{"formula": "triclinic Pb5GeO8", "sg": "P-1, triclinic", "case": "(001)-plane biaxial strain: -1%", "xc": "r²SCAN+rVV10", "energy relative to the unstrained cell [meV/atom]": 1.736, "mean in-plane stress, positive in tension [GPa]": -1.536}
{"formula": "Cu3N", "sg": "Pm-3m", "case": "+0.8% biaxial strain in the (110) plane", "xc": "GGA-PBEsol", "energy relative to the unstrained cell [meV/atom]": 0.951, "mean in-plane stress, positive in tension [GPa]": 1.417}
{"formula": "cubic UKCsBr6", "sg": "F-43m, cubic", "case": "+1.5% biaxial strain in (111), no Poisson relaxation", "xc": "SevenNet-l3i5 (machine-learned potential)", "energy relative to the unstrained cell [meV/atom]": 1.165, "mean in-plane stress, positive in tension [GPa]": 0.297}
{"formula": "SC16 gallium monoarsenide", "case": "-3% [111] uniaxial strain", "xc": "r2SCAN meta-GGA", "energy relative to the unstrained cell [meV/atom]": 7.400, "uniaxial stress, positive in tension [GPa]": -3.825}
{"formula": "AuCu2GaS4", "sg": "I-42m", "case": "+2% biaxial strain in the (001) plane, other dimensions held", "xc": "PET-OMat-S (machine-learned potential)", "energy relative to the unstrained cell [meV/atom]": 7.626, "mean in-plane stress, positive in tension [GPa]": 2.987}
{"formula": "trigonal MoWSn2S8", "sg": "P3m1, trigonal", "case": "-1.5% [1-100] uniaxial strain", "xc": "MACE-MPA-0+D3(BJ) (machine-learned potential)", "energy relative to the unstrained cell [meV/atom]": 2.176, "uniaxial stress, positive in tension [GPa]": -2.371}
{"formula": "defect chalcopyrite CdAl2Se4", "sg": "I-4", "case": "+1.6% biaxial strain in the (001) plane", "xc": "SevenNet-0+D3(BJ) (machine-learned potential)", "energy relative to the unstrained cell [meV/atom]": 1.628, "mean in-plane stress, positive in tension [GPa]": 0.630}
{"formula": "monoclinic Be2F3I", "sg": "Cm, monoclinic", "case": "uniaxially strained by +1.5% along [010], zero transverse strain", "xc": "PET-OMAD-S+D3(BJ) (machine-learned potential)", "energy relative to the unstrained cell [meV/atom]": 1.326, "uniaxial stress, positive in tension [GPa]": 1.525}
{"formula": "Pb3Mg2Se5", "sg": "R-3m", "case": "+2% biaxial strain in the (11-20) plane, other dimensions held", "xc": "r2SCAN meta-GGA", "energy relative to the unstrained cell [meV/atom]": 7.998, "mean in-plane stress, positive in tension [GPa]": 2.413}
{"formula": "H-type lanthanum pyrosilicate", "sg": "P-1, triclinic", "case": "-1.5% [010] uniaxial strain", "xc": "r2SCAN meta-GGA", "energy relative to the unstrained cell [meV/atom]": 1.468, "uniaxial stress, positive in tension [GPa]": -2.403}
{"formula": "monoclinic ScO2 (scandium dioxide)", "sg": "C2/m, monoclinic", "case": "(001)-plane biaxial strain: +2.4%", "xc": "GGA-PBEsol", "remark": "doubtful: two programs disagree under PBEsol", "energy relative to the unstrained cell [meV/atom]": 10.45}
{"formula": "Ba3ZrTi2O9", "sg": "Amm2", "case": "-0.5% biaxial strain in the (001) plane", "xc": "GGA-PBEsol", "energy relative to the unstrained cell [meV/atom]": 0.877, "mean in-plane stress, positive in tension [GPa]": -1.806}
{"formula": "NbS3-I", "sg": "P-1", "case": "+3% shear strain between [100] and [010]", "xc": "rev-vdW-DF2", "energy relative to the unstrained cell [meV/atom]": 1.712, "shear stress [GPa]": 0.962}
{"formula": "Ti5RuFe4", "sg": "P4/mmm", "case": "+2.4% uniaxial strain along [110], other dimensions held", "xc": "SevenNet-0 (machine-learned potential)", "energy relative to the unstrained cell [meV/atom]": 4.880, "uniaxial stress, positive in tension [GPa]": 4.577}
{"formula": "orthorhombic Cs2UO4 (caesium uranate)", "sg": "Cmmm, orthorhombic", "case": "+3% [100] uniaxial strain", "xc": "SG4", "energy relative to the unstrained cell [meV/atom]": 1.198, "uniaxial stress, positive in tension [GPa]": 0.561}
{"formula": "monoclinic BiAs2InSe2Te4", "sg": "Pm, monoclinic", "case": "(001)-plane biaxial strain: +3%", "xc": "rev-vdW-DF2", "energy relative to the unstrained cell [meV/atom]": 9.716, "mean in-plane stress, positive in tension [GPa]": 1.714}
{"formula": "Ba2WO5", "sg": "Pnma", "case": "+1.5% shear strain between [001] and [100]", "xc": "PET-MAD-S 1.6+D3(BJ) (machine-learned potential)", "energy relative to the unstrained cell [meV/atom]": 0.547, "shear stress [GPa]": 0.775}
{"formula": "high-pressure clinoenstatite (magnesium metasilicate)", "sg": "C2/c, monoclinic", "case": "+3.6% shear deformation between [001] and [010]", "xc": "CHGNet 0.3.0 (machine-learned potential)", "energy relative to the unstrained cell [meV/atom]": 3.095, "shear stress [GPa]": 2.640}
{"formula": "trigonal In3NP2", "sg": "P3m1, trigonal", "case": "+1.6% biaxial strain in (0001), no Poisson relaxation", "xc": "SevenNet-l3i5 (machine-learned potential)", "energy relative to the unstrained cell [meV/atom]": 5.360, "mean in-plane stress, positive in tension [GPa]": 2.333}
{"formula": "Ti4VGe3", "sg": "I4/mcm", "case": "+2.4% uniaxial strain along [110]", "xc": "PET-OMAD-S (machine-learned potential)", "energy relative to the unstrained cell [meV/atom]": 6.357, "uniaxial stress, positive in tension [GPa]": 5.510}
{"formula": "tetragonal AgIn4Ni", "sg": "P4/mmm, tetragonal", "case": "(001)-plane biaxial strain: +0.5%", "xc": "MACE-MPA-0 (machine-learned potential)", "energy relative to the unstrained cell [meV/atom]": 0.232, "mean in-plane stress, positive in tension [GPa]": 0.351}
{"formula": "hexagonal TlBa2PCl2", "sg": "P-6m2, hexagonal", "case": "-1.5% [1-100] uniaxial strain", "xc": "MACE-MPA-0 (machine-learned potential)", "energy relative to the unstrained cell [meV/atom]": 0.394, "uniaxial stress, positive in tension [GPa]": -0.344}
{"formula": "triclinic Cu3As2O8", "sg": "P-1, triclinic", "case": "-1.5% [100] uniaxial strain", "xc": "PET-OMat-S (machine-learned potential)", "remark": "not the ground state", "energy relative to the unstrained cell [meV/atom]": 0.639, "uniaxial stress, positive in tension [GPa]": -1.050}
{"formula": "cubic cadmium(II) telluride", "case": "+4.5% shear deformation between [001] and [110]", "xc": "GGA-PBEsol", "energy relative to the unstrained cell [meV/atom]": 4.287, "shear stress [GPa]": 0.891}
{"formula": "1T-hafnium(IV) selenide", "case": "+4.5% [1-100] uniaxial strain", "xc": "MACE-MPA-0+D3(BJ) (machine-learned potential)", "energy relative to the unstrained cell [meV/atom]": 15.43, "uniaxial stress, positive in tension [GPa]": 4.507}
{"formula": "orthorhombic ordered Cd0.25Hg0.75Te", "sg": "Pmn21, orthorhombic", "case": "(001)-plane biaxial strain: -0.75%", "xc": "GAM", "energy relative to the unstrained cell [meV/atom]": 1.030, "mean in-plane stress, positive in tension [GPa]": -0.427}
{"formula": "monoclinic Sn2CdZnCu4S8", "sg": "C2, monoclinic", "case": "(001)-plane biaxial strain: -2%", "xc": "r2SCAN meta-GGA", "energy relative to the unstrained cell [meV/atom]": 6.782, "mean in-plane stress, positive in tension [GPa]": -2.591}
{"formula": "rhombohedral AgK2Cs3Sb2", "sg": "R-3m, rhombohedral", "case": "(10-10)-plane biaxial strain: -2.4%", "xc": "r2SCAN meta-GGA", "energy relative to the unstrained cell [meV/atom]": 5.960, "mean in-plane stress, positive in tension [GPa]": -0.941}
{"formula": "orthorhombic ordered GaP0.2As0.8", "sg": "Imm2, orthorhombic", "case": "(001)-plane biaxial strain: +3%", "xc": "PET-OMat-S (machine-learned potential)", "energy relative to the unstrained cell [meV/atom]": 12.77, "mean in-plane stress, positive in tension [GPa]": 2.855}
{"formula": "tetragonal NiCo2Fe5", "sg": "I4/mmm, tetragonal", "case": "(001)-plane biaxial strain: -2%", "xc": "PET-OMat-S (machine-learned potential)", "energy relative to the unstrained cell [meV/atom]": 4.260, "mean in-plane stress, positive in tension [GPa]": -2.853}
{"formula": "monoclinic Al6Fe6Cu3Mn", "sg": "C2, monoclinic", "case": "(010)-plane biaxial strain: +0.5%", "xc": "PET-OMat-S (machine-learned potential)", "energy relative to the unstrained cell [meV/atom]": 0.584, "mean in-plane stress, positive in tension [GPa]": 1.492}
{"formula": "Ta7Mo", "sg": "I4/mmm", "case": "+1% biaxial strain in the (001) plane", "xc": "r2SCAN meta-GGA", "remark": "doubtful", "energy relative to the unstrained cell [meV/atom]": 2.213}